Calculations on gaseous Hf(GeH3)Cl3 (name: trichloro(germyl)hafnium) with ωB97X-D3(BJ) yield a Hf-Ge distance of 2.701 Å, a Hf-Cl distance (center to ligand) of 2.313 Å, a Cl-Hf-Cl angle of 114 degrees and a Cl-Hf-Ge angle of 104 degrees.